Computed values

At the r2SCAN meta-GGA level, the point defect Al(Zn) (4-fold site) in Ba₂Zn₃In₂ (space group C2/m) (1 out of 12) shows a density of states within about 0.4 eV of the Fermi level of 0.656 states/eV per atom.
At the HSE06 hybrid DFT level, Zr₈ZnCd₃O₂ (space group P1) shows a calculated band gap of 0.00 eV.